Simulation summary

Q: What does HISS give for a neutral In vacancy (site 1 of 7) in In7P2As4Sb in R3m (42-atom cell) (remark: doubtful: the moment doesn't fit the electron count, so bands are partly filled on this k-mesh)?
A: The theoretical energy gap between occupied and unoccupied states is 0.000 eV, the net μ_spin per cell is 2 μ_B and the maximum local spin moment is 0.520 μ_B.

Q: What does DFT (r2SCAN) give for neutral B in an interstitial position in Ta2Be17 in R-3m (supercell of 38 atoms)?
A: The DOS near E_F (about ±0.4 eV) is 0.162 states/eV per atom.

Task: estimate the HSEsol result for the (11-20) VTi2C surface in P6_3/mmc (5.9 Å thin film).
Answer: DOS near E_F (about ±0.2 eV) 0.363 states/eV per atom

Q: What does hybrid DFT (HSE06) give for a neutral Ge-on-C antisite in Ge3Si2C in P3m1 (54-atom cell)?
A: The DOS near E_F (about ±0.4 eV) is 0.055 states/eV per atom.